{"compound": "2H-WSe2", "space_group": "P63/mmc", "system": "vacancy of Se next to a vacancy of Se, 2H polytype, at the measured lattice, charge 0, atom: Se with 3 W at 2.51 to 2.56 Å, 3.2 Å from the defect", "method": "PBEsol ΔSCF on r2SCAN geometries", "remark": "such values missed their lab check, which had only other elements", "Se 3d core-level shift relative to the perfect crystal [eV]": 0.07}